Computed values

Within r2SCAN, MgNiTe in F-43m is found to have a formation energy of -0.49 eV per atom.
Cu3Ta2O8 in No. 2 was studied in r2SCAN, where its largest atomic moment equals 0.68 μB, its magnetisation equals 0.00 T and its lead of parallel spins over the best other order equals -9 meV per magnetic atom.